Relaxed structures from a DFT study of interstitial H at the Ga core of the Lomer edge dislocation in GaP (F-43m)

They can include metastable forms and reference structures, such as a clean host or a free molecule. Learned potentials proposed many of the starting structures, and made any amorphous part.

The defect in the dipole's cell (Ga280HP280, charge +1), relaxed in r2SCAN:
561
Lattice="19.1433 -19.3605 -1.9294 19.1434 19.3605 1.9258 0 0 15.4207" pbc="T T T"
Ga 19.167 -17.3 -0.002
P 17.364 -15.866 -0.002
P 21.182 -15.918 -0.002
Ga 19.657 -11.77 -0.002
Ga 23.493 -11.804 -0.003
Ga 15.909 -11.669 -0.001
Ga 12.146 -11.507 -0.001
P 25.492 -10.457 -0.002
P 21.594 -10.388 -0.002
P 10.207 -10.254 -0.001
P 14.077 -10.26 -0.001
P 17.82 -10.335 -0.001
Ga 8.293 -6.415 0
Ga 12.121 -6.415 0
Ga 15.876 -6.309 -0.001
Ga 19.597 -6.222 -0.002
Ga 23.453 -6.209 -0.002
Ga 27.38 -6.126 -0.002
Ga 31.321 -6.127 -0.003
P 10.207 -5.162 0.001
P 6.459 -5.023 0
P 13.956 -5.024 0
P 17.66 -4.84 -0.001
P 21.471 -4.828 -0.002
P 25.356 -4.771 -0.002
P 33.345 -4.771 -0.003
P 29.351 -4.656 -0.002
Ga 8.998 -1.18 0
Ga 11.419 -1.183 0
Ga 5.318 -0.786 0
Ga 15.094 -0.785 -0.001
Ga 1.463 -0.713 0
Ga 18.95 -0.713 -0.001
Ga 22.833 -0.669 -0.002
Ga 35.867 -0.67 -0.003
Ga 26.783 -0.575 -0.002
Ga 31.919 -0.575 -0.003
P 18.783 -18.646 1.926
Ga 17.583 -14.506 1.925
Ga 21.394 -14.549 1.924
P 23.405 -13.2 1.925
P 19.542 -13.137 1.925
P 15.836 -12.993 1.926
Ga 10.207 -8.966 1.927
Ga 14.07 -8.968 1.926
Ga 17.826 -8.997 1.926
Ga 21.601 -8.999 1.925
Ga 25.486 -9.025 1.925
Ga 29.35 -9.033 1.925
P 8.272 -7.706 1.926
P 12.142 -7.705 1.926
P 15.948 -7.625 1.926
P 19.692 -7.591 1.925
P 23.532 -7.613 1.925
P 27.418 -7.564 1.925
Ga 10.207 -3.88 1.925
Ga 6.571 -3.711 1.925
Ga 13.845 -3.713 1.925
Ga 17.472 -3.483 1.925
Ga 21.29 -3.453 1.925
Ga 25.225 -3.372 1.925
Ga 33.475 -3.373 1.925
Ga 29.351 -3.224 1.925
P 8.452 -2.427 1.924
P 11.964 -2.43 1.924
P 4.912 -2.128 1.926
P 15.501 -2.127 1.924
P 19.288 -2.063 1.926
P 23.146 -2.032 1.925
P 35.554 -2.032 1.924
P 27.153 -1.927 1.925
P 31.548 -1.927 1.925
Ga 7.857 1.842 1.921
Ga 12.555 1.843 1.921
Ga 3.882 2.016 1.926
Ga 16.531 2.017 1.925
Ga 20.39 2.06 1.926
Ga 24.175 2.118 1.926
Ga 34.527 2.12 1.924
Ga 27.701 2.575 1.925
Ga 31.001 2.575 1.925
P 10.209 2.987 1.926
P 5.987 3.333 1.927
P 14.425 3.334 1.926
P 18.375 3.443 1.926
P 22.193 3.493 1.926
P 25.757 3.771 1.925
P 32.944 3.772 1.925
P 29.351 4.121 1.925
Ga 8.269 7.418 1.926
Ga 12.145 7.419 1.926
Ga 16.064 7.557 1.926
Ga 19.901 7.59 1.926
Ga 23.648 7.69 1.926
Ga 27.412 7.853 1.925
P 10.207 8.882 1.927
P 14.065 8.904 1.927
P 17.964 8.972 1.926
P 21.737 9.025 1.926
P 25.48 9.099 1.926
Ga 19.96 13.138 1.926
Ga 23.683 13.051 1.926
Ga 16.105 13.151 1.927
P 18.086 14.533 1.926
P 21.897 14.52 1.926
P 10.207 -5.167 3.849
P 13.958 -5.026 3.85
Ga 8.999 -1.159 3.827
Ga 11.417 -1.162 3.827
Ga 5.309 -0.79 3.85
Ga 15.103 -0.789 3.849
P 7.412 0.519 3.85
P 12.998 0.521 3.849
Ga 19.164 -17.3 3.853
P 17.363 -15.865 3.853
P 21.178 -15.915 3.852
Ga 19.657 -11.771 3.853
Ga 23.494 -11.804 3.853
Ga 15.91 -11.67 3.854
Ga 12.147 -11.508 3.854
P 25.493 -10.457 3.853
P 21.594 -10.388 3.853
P 10.207 -10.256 3.854
P 14.078 -10.261 3.853
P 17.821 -10.336 3.854
Ga 8.29 -6.42 3.854
Ga 12.124 -6.419 3.853
Ga 15.879 -6.312 3.853
Ga 19.599 -6.224 3.853
Ga 23.454 -6.21 3.853
Ga 27.38 -6.126 3.853
Ga 31.321 -6.127 3.852
P 6.456 -5.026 3.85
P 17.662 -4.841 3.851
P 21.472 -4.828 3.853
P 25.357 -4.771 3.853
P 33.344 -4.771 3.852
P 29.351 -4.656 3.853
Ga 1.46 -0.714 3.854
Ga 18.953 -0.714 3.853
Ga 22.834 -0.67 3.853
Ga 35.866 -0.67 3.852
Ga 26.784 -0.575 3.853
Ga 31.918 -0.575 3.852
P 3.512 0.669 3.854
P 16.9 0.67 3.853
P 20.774 0.715 3.853
P 24.659 0.785 3.853
P 34.043 0.787 3.852
P 28.231 1.295 3.853
P 30.471 1.295 3.853
Ga 10.207 4.458 3.85
Ga 6.15 4.72 3.852
Ga 14.264 4.721 3.851
Ga 18.163 4.811 3.852
Ga 21.975 4.853 3.853
Ga 25.658 5.092 3.853
Ga 33.042 5.093 3.852
Ga 29.351 5.367 3.852
P 8.247 5.97 3.855
P 12.166 5.971 3.854
P 16.152 6.161 3.854
P 20.016 6.223 3.853
P 23.721 6.366 3.853
P 27.417 6.571 3.853
P 31.284 6.573 3.852
Ga 14.072 10.336 3.854
Ga 17.957 10.361 3.854
Ga 21.731 10.363 3.853
Ga 25.487 10.391 3.853
P 16.026 11.747 3.854
P 23.61 11.735 3.853
P 12.14 11.796 3.854
P 19.865 11.769 3.853
Ga 18.267 15.907 3.854
Ga 22.085 15.876 3.853
P 20.269 17.296 3.853
P 8.458 -2.457 5.734
P 11.958 -2.459 5.735
P 18.772 -18.644 5.781
Ga 21.395 -14.55 5.781
Ga 17.583 -14.506 5.781
P 23.405 -13.201 5.781
P 19.542 -13.137 5.781
P 15.836 -12.993 5.782
Ga 10.207 -8.969 5.782
Ga 14.073 -8.972 5.781
Ga 17.827 -8.998 5.781
Ga 21.601 -8.999 5.781
Ga 25.486 -9.025 5.78
Ga 29.35 -9.033 5.78
P 8.271 -7.71 5.78
P 12.143 -7.71 5.779
P 15.949 -7.626 5.781
P 19.692 -7.591 5.781
P 23.533 -7.613 5.78
P 27.418 -7.564 5.78
Ga 10.207 -3.919 5.79
Ga 6.553 -3.728 5.78
Ga 13.863 -3.729 5.779
Ga 17.479 -3.489 5.779
Ga 21.293 -3.455 5.78
Ga 25.226 -3.373 5.78
Ga 33.474 -3.374 5.78
Ga 29.351 -3.224 5.78
P 4.906 -2.131 5.778
P 15.507 -2.129 5.777
P 19.291 -2.065 5.78
P 23.148 -2.033 5.781
P 35.552 -2.033 5.779
P 27.154 -1.928 5.78
P 31.548 -1.927 5.78
Ga 7.852 1.843 5.766
Ga 12.56 1.845 5.766
Ga 3.876 2.018 5.779
Ga 16.537 2.018 5.777
Ga 20.393 2.06 5.78
Ga 24.176 2.118 5.781
Ga 34.525 2.12 5.779
Ga 27.701 2.575 5.78
Ga 31.001 2.575 5.78
P 10.209 2.985 5.783
P 5.985 3.336 5.781
P 14.428 3.337 5.781
P 18.378 3.446 5.78
P 22.195 3.494 5.781
P 25.757 3.771 5.78
P 32.943 3.773 5.78
P 29.351 4.121 5.78
Ga 8.269 7.418 5.782
Ga 12.145 7.419 5.781
Ga 16.064 7.557 5.781
Ga 19.901 7.589 5.781
Ga 23.647 7.689 5.78
Ga 27.411 7.852 5.78
P 10.207 8.883 5.782
P 14.065 8.903 5.782
P 17.964 8.971 5.782
P 21.737 9.024 5.781
P 25.479 9.098 5.78
Ga 23.679 13.048 5.78
Ga 19.959 13.136 5.781
Ga 16.104 13.15 5.782
P 18.085 14.532 5.781
P 21.895 14.518 5.779
Ga 19.164 -17.3 7.71
P 17.363 -15.865 7.709
P 21.179 -15.915 7.71
Ga 19.657 -11.77 7.709
Ga 23.493 -11.804 7.709
Ga 15.91 -11.671 7.709
Ga 12.147 -11.508 7.71
P 25.493 -10.457 7.708
P 21.594 -10.388 7.708
P 10.207 -10.256 7.71
P 14.078 -10.261 7.71
P 17.821 -10.336 7.709
Ga 8.284 -6.432 7.71
Ga 12.13 -6.431 7.71
Ga 15.882 -6.314 7.709
Ga 19.599 -6.224 7.709
Ga 23.454 -6.21 7.708
Ga 27.38 -6.127 7.708
Ga 31.321 -6.127 7.708
P 10.207 -5.186 7.71
P 6.458 -5.028 7.71
P 13.957 -5.029 7.71
P 17.663 -4.841 7.709
P 21.473 -4.828 7.708
P 25.357 -4.771 7.708
P 33.344 -4.772 7.708
P 29.351 -4.656 7.708
Ga 8.674 -1.301 7.71
Ga 11.742 -1.301 7.71
Ga 5.247 -0.793 7.711
Ga 15.165 -0.792 7.709
Ga 1.443 -0.716 7.71
Ga 18.971 -0.716 7.709
Ga 22.84 -0.67 7.708
Ga 35.86 -0.67 7.707
H 10.208 -0.598 7.711
Ga 26.785 -0.575 7.708
Ga 31.917 -0.575 7.708
P 7.339 0.554 7.71
P 13.073 0.556 7.71
P 3.48 0.681 7.711
P 16.933 0.681 7.709
P 20.784 0.717 7.709
P 24.662 0.786 7.709
P 34.04 0.788 7.707
P 28.231 1.296 7.708
P 30.47 1.296 7.708
Ga 10.207 4.459 7.71
Ga 6.151 4.72 7.71
Ga 14.263 4.721 7.71
Ga 18.162 4.81 7.709
Ga 21.975 4.853 7.709
Ga 25.658 5.092 7.708
Ga 33.043 5.093 7.708
Ga 29.351 5.367 7.708
P 8.248 5.971 7.71
P 12.166 5.971 7.71
P 16.152 6.16 7.71
P 20.016 6.222 7.709
P 23.721 6.366 7.708
P 27.417 6.571 7.708
P 31.284 6.573 7.708
Ga 14.071 10.336 7.709
Ga 17.957 10.361 7.709
Ga 21.73 10.362 7.708
Ga 25.485 10.388 7.708
P 16.025 11.747 7.709
P 23.609 11.734 7.708
P 12.14 11.797 7.709
P 19.865 11.769 7.709
Ga 18.265 15.906 7.708
Ga 22.078 15.871 7.707
P 20.266 17.295 7.707
P 18.783 -18.646 9.637
Ga 17.583 -14.506 9.637
Ga 21.394 -14.549 9.638
P 23.405 -13.2 9.636
P 19.542 -13.137 9.637
P 15.836 -12.993 9.637
Ga 10.207 -8.969 9.638
Ga 14.073 -8.971 9.638
Ga 17.827 -8.998 9.637
Ga 21.601 -8.999 9.636
Ga 25.486 -9.025 9.636
Ga 29.35 -9.033 9.636
P 8.271 -7.71 9.641
P 12.143 -7.709 9.64
P 15.949 -7.625 9.638
P 19.692 -7.591 9.637
P 23.532 -7.613 9.636
P 27.418 -7.564 9.636
Ga 10.207 -3.919 9.63
Ga 6.552 -3.729 9.641
Ga 13.863 -3.73 9.64
Ga 17.479 -3.489 9.639
Ga 21.293 -3.455 9.637
Ga 25.226 -3.373 9.636
Ga 33.474 -3.374 9.636
Ga 29.351 -3.225 9.636
P 4.906 -2.131 9.643
P 15.507 -2.13 9.642
P 19.292 -2.065 9.638
P 23.148 -2.033 9.636
P 35.552 -2.033 9.635
P 27.154 -1.927 9.636
P 31.548 -1.927 9.635
Ga 3.877 2.018 9.643
Ga 16.537 2.018 9.641
Ga 20.393 2.06 9.637
Ga 24.176 2.118 9.636
Ga 34.526 2.12 9.635
Ga 27.701 2.575 9.636
Ga 31.001 2.575 9.636
P 10.209 2.985 9.636
P 5.985 3.336 9.639
P 14.428 3.336 9.638
P 18.378 3.445 9.638
P 22.195 3.494 9.637
P 25.757 3.771 9.636
P 32.943 3.773 9.636
P 29.351 4.121 9.636
Ga 8.269 7.418 9.638
Ga 12.145 7.419 9.638
Ga 16.064 7.557 9.637
Ga 19.901 7.589 9.637
Ga 23.647 7.689 9.636
Ga 27.411 7.852 9.636
P 10.207 8.883 9.637
P 14.065 8.904 9.637
P 17.964 8.972 9.637
P 21.737 9.025 9.636
P 25.479 9.098 9.636
Ga 23.676 13.046 9.636
Ga 19.958 13.136 9.637
Ga 16.104 13.15 9.637
P 18.085 14.532 9.637
P 21.895 14.518 9.637
P 8.457 -2.458 9.685
P 11.958 -2.46 9.685
Ga 7.853 1.843 9.655
Ga 12.56 1.844 9.654
Ga 19.167 -17.3 11.564
P 17.364 -15.866 11.564
P 21.182 -15.918 11.564
Ga 19.657 -11.77 11.564
Ga 23.493 -11.803 11.564
Ga 15.909 -11.67 11.565
Ga 12.147 -11.507 11.565
P 25.493 -10.457 11.563
P 21.594 -10.388 11.564
P 10.207 -10.256 11.566
P 14.078 -10.261 11.566
P 17.821 -10.336 11.565
Ga 8.291 -6.42 11.567
Ga 12.124 -6.419 11.566
Ga 15.879 -6.312 11.565
Ga 19.599 -6.224 11.565
Ga 23.454 -6.21 11.564
Ga 27.38 -6.126 11.563
Ga 31.321 -6.127 11.563
P 10.207 -5.167 11.572
P 6.457 -5.026 11.57
P 13.958 -5.026 11.57
P 17.662 -4.841 11.566
P 21.472 -4.828 11.564
P 25.357 -4.771 11.563
P 33.344 -4.772 11.563
P 29.351 -4.656 11.563
Ga 8.999 -1.162 11.594
Ga 11.417 -1.165 11.594
Ga 5.31 -0.79 11.571
Ga 15.102 -0.789 11.57
Ga 1.46 -0.715 11.567
Ga 18.953 -0.714 11.565
Ga 22.834 -0.67 11.564
Ga 35.866 -0.67 11.563
Ga 26.784 -0.575 11.563
Ga 31.918 -0.575 11.563
P 7.414 0.518 11.57
P 12.997 0.52 11.57
P 3.512 0.669 11.567
P 16.9 0.669 11.565
P 20.774 0.715 11.564
P 24.659 0.785 11.564
P 34.043 0.787 11.562
P 28.231 1.295 11.563
P 30.471 1.295 11.563
Ga 10.207 4.457 11.569
Ga 6.15 4.72 11.568
Ga 14.264 4.721 11.567
Ga 18.163 4.811 11.566
Ga 21.975 4.853 11.565
Ga 25.658 5.092 11.564
Ga 33.043 5.093 11.563
Ga 29.351 5.367 11.563
P 8.248 5.97 11.565
P 12.166 5.971 11.565
P 16.152 6.161 11.565
P 20.016 6.223 11.565
P 23.721 6.366 11.564
P 27.417 6.571 11.564
P 31.284 6.573 11.563
Ga 14.072 10.336 11.565
Ga 17.957 10.361 11.565
Ga 21.731 10.363 11.564
Ga 25.485 10.388 11.565
P 16.025 11.747 11.565
P 23.609 11.735 11.564
P 12.14 11.797 11.565
P 19.865 11.769 11.565
Ga 18.265 15.906 11.565
Ga 22.078 15.871 11.567
P 20.265 17.295 11.565
P 18.785 -18.646 13.492
Ga 21.395 -14.551 13.491
Ga 17.583 -14.506 13.492
P 23.405 -13.201 13.491
P 19.543 -13.138 13.491
P 15.836 -12.993 13.492
Ga 10.207 -8.966 13.493
Ga 14.07 -8.968 13.493
Ga 17.826 -8.996 13.492
Ga 21.601 -8.998 13.491
Ga 25.486 -9.025 13.491
Ga 29.35 -9.033 13.491
P 8.272 -7.705 13.494
P 12.142 -7.705 13.494
P 15.948 -7.624 13.493
P 19.692 -7.591 13.492
P 23.532 -7.613 13.491
P 27.418 -7.564 13.491
Ga 10.207 -3.881 13.497
Ga 6.571 -3.712 13.496
Ga 13.845 -3.713 13.495
Ga 17.472 -3.483 13.493
Ga 21.29 -3.453 13.492
Ga 25.225 -3.372 13.491
Ga 33.475 -3.373 13.491
Ga 29.351 -3.224 13.491
P 8.451 -2.429 13.497
P 11.965 -2.431 13.497
P 4.912 -2.128 13.495
P 15.501 -2.127 13.494
P 19.288 -2.064 13.492
P 23.146 -2.032 13.491
P 35.554 -2.032 13.49
P 27.153 -1.927 13.491
P 31.548 -1.927 13.491
Ga 7.858 1.842 13.498
Ga 12.554 1.843 13.498
Ga 3.882 2.017 13.495
Ga 16.531 2.017 13.493
Ga 20.39 2.06 13.492
Ga 24.175 2.118 13.492
Ga 34.527 2.12 13.49
Ga 27.701 2.575 13.491
Ga 31.001 2.575 13.491
P 10.209 2.987 13.493
P 5.988 3.333 13.493
P 14.425 3.333 13.492
P 18.375 3.443 13.492
P 22.193 3.493 13.492
P 25.757 3.771 13.491
P 32.944 3.772 13.491
P 29.351 4.121 13.491
Ga 8.269 7.418 13.493
Ga 12.145 7.419 13.493
Ga 16.064 7.557 13.493
Ga 19.901 7.589 13.492
Ga 23.648 7.69 13.492
Ga 27.411 7.852 13.492
P 10.207 8.883 13.492
P 14.065 8.904 13.492
P 17.964 8.972 13.492
P 21.737 9.025 13.492
P 25.48 9.099 13.493
Ga 23.679 13.048 13.492
Ga 19.959 13.136 13.493
Ga 16.104 13.15 13.493
P 18.085 14.532 13.493
P 21.895 14.518 13.494
P 7.422 0.517 15.42
P 12.989 0.519 15.42
P 3.515 0.669 15.421
P 16.897 0.669 15.419
P 20.772 0.715 15.419
P 24.658 0.785 15.419
P 34.044 0.787 15.417
P 28.231 1.295 15.418
P 30.471 1.295 15.418
Ga 10.208 4.459 15.42
Ga 6.151 4.718 15.42
Ga 14.263 4.719 15.42
Ga 18.162 4.81 15.419
Ga 21.974 4.853 15.419
Ga 25.658 5.092 15.419
Ga 33.043 5.093 15.418
Ga 29.351 5.367 15.418
P 8.247 5.971 15.42
P 12.167 5.971 15.42
P 16.152 6.16 15.419
P 20.015 6.222 15.42
P 23.721 6.366 15.419
P 27.417 6.571 15.419
P 31.284 6.572 15.418
Ga 14.072 10.336 15.42
Ga 17.957 10.361 15.42
Ga 21.732 10.364 15.419
Ga 25.488 10.392 15.42
P 16.026 11.747 15.42
P 23.61 11.736 15.42
P 12.14 11.797 15.42
P 19.865 11.769 15.42
Ga 18.267 15.907 15.42
Ga 22.085 15.876 15.42
P 20.269 17.296 15.42
